DD-r2SCAN gives a lithium–lithium defect pair (LiZn–LiZn) in ZnGaInO₄ [P2/m, no. 10] (ordered cation sublattice, most stable configuration taken separately for each charge state) (remark: not checked against measurements) a relaxation volume (charge -1, Fermi level at the valence band top) of -3.8 Å³ and a relaxation volume (charge -1, Fermi level at the conduction band bottom) of -7.5 Å³. binary-encounter-Bethe (BEB) theory on Hartree-Fock orbitals with an ωB97M-V threshold gives gaseous BH2Br (name: bromoborane) (remark: not checked against measurements) a total electron-impact ionization cross section at 100 eV of 6.17 Å², a total electron-impact ionization cross section at 200 eV of 4.64 Å², a total electron-impact ionization cross section at 500 eV of 2.61 Å² and a total electron-impact ionization cross section at 1000 eV of 1.55 Å². scalar-relativistic ωB97M-V predicts that the Se + La system (two neutral atoms in free space) (ΔE = E_pair − ΣE_atom, lowest electronic state identified) (remark: not checked against measurements) has an interaction energy (1.3 Å apart) of 70.28 eV, an interaction energy (1.4 Å apart) of 47.16 eV, an interaction energy (1.5 Å apart) of 30.68 eV, an interaction energy (1.6 Å apart) of 19.07 eV, an interaction energy (1.8 Å apart) of 5.378 eV and an interaction energy (2 Å apart) of -1.157 eV. optB88-vdW//rev-vdW-DF2 gives the (110) surface of Ni₂Si [Pnma, no. 62] (outer planes as cut: Si/Si/Ni/Ni at depths of 0.0/0.2/0.4/0.7 Å, axes: 5.0 × 3.7 × 7.0 Å) (remark: not checked against measurements) a surface energy (at mid-range chemical potentials) of 2.0 J/m2. r2SCAN+rVV10 gives SF6 adsorbed on Si(100)-(2×1), with one NH2 and one H on each dimer, and every NH2 on the same side of the row (coverage 0.85 per nm², reacted: split into SF4 (unbound) and 2 × F (on Si), 2 S-F bonds opened) (remark: not checked against measurements; other products may be lower) a reactive adsorption energy from the gas (negative if exothermic) of -3.89 eV. rev-vdW-DF2 gives MoF adsorbed on Mo(110) precovered with 10.7 F per nm² (1.12 nm² cell) (remark: this method missed its lab check on clean surfaces; the layer rearranges into a higher form than its reference, and a lower one may exist; the layer has a lower arrangement that the search missed) a formation energy (against Mo(s), HF(g) and H2(g)) of 0.33 eV and a change in adsorption energy from the clean surface (positive if weaker) of 0.66 eV. optB88-vdW//rev-vdW-DF2 gives an adlayer of CO on Al-terminated Al3Ti(110) (1.4 nm² cell) (remark: not checked against measurements) a mean adsorption energy per adsorbate (negative if bound) (0.7 per nm²) of -1.23 eV, a mean adsorption energy per adsorbate (negative if bound) (2.1 per nm²) of -1.16 eV and a mean adsorption energy per adsorbate (negative if bound) (4.3 per nm²) of -1.03 eV. a collision-limit estimate on r2SCAN-D4//PBE0-D3(BJ) gives the gas-phase reaction SnMe3(NHEt) → SnMe3 + NHEt (remark: not checked against measurements) a log10 of an upper bound on the high-pressure rate constant in s⁻¹ (200 °C) of -10.3, a log10 of an upper bound on the high-pressure rate constant in s⁻¹ (300 °C) of -5.2 and a log10 of an upper bound on the high-pressure rate constant in s⁻¹ (400 °C) of -1.6. r2SCAN+rVV10//rev-vdW-DF2 predicts that NH2 adsorbed on Ru(0001) precovered with 1.3 chd per nm² (1.59 nm² cell, chd: 1,3-cyclohexadiene) (remark: the same calculation in rev-vdW-DF2 missed its lab check on clean surfaces; the search may have missed a lower arrangement of the layer) has a formation energy (against NH3(g) and H2(g)) of -0.67 eV. r2SCAN-D4/SMD//B3LYP-D4 with no outer waters gives the aqueous conversion of [Co(S2O3)(H2O)5] (octahedral, quartet, ligand bound by 1 S) to [Co(S2O3)(H2O)4] (octahedral, quartet, ligand bound by 1 S and 1 sulfuryl O) (balanced by liquid water; ligand, in any protonation state: thiosulfate) (remark: not checked against measurements) a standard Gibbs energy change at 25 °C of 6.2 kJ/mol. r2SCAN-D4//ωB97X-D3(BJ) predicts that the gas-phase EI fragmentation SiCl₂(AsH₃) + e⁻ → [SiCl(AsH₃)]⁺ + Cl + 2e⁻ (remark: not checked against measurements) has a thermochemical threshold energy at 0 K of 10.86 eV. ωB97M-V//ωB97X-D3(BJ) gives the gas-phase abstraction WBr5 + SiH3 → WBr4 + SiH3Br (remark: this method missed its lab check on transition metals' reaction enthalpies; strong spin-orbit coupling is left out) a reaction enthalpy at 298 K of -225.2 kJ/mol, a Gibbs energy of reaction at 100 °C and 1 bar of -223.7 kJ/mol, a Gibbs energy of reaction at 200 °C and 1 bar of -222.8 kJ/mol, a Gibbs energy of reaction at 300 °C and 1 bar of -221.7 kJ/mol and a Gibbs energy of reaction at 400 °C and 1 bar of -220.4 kJ/mol.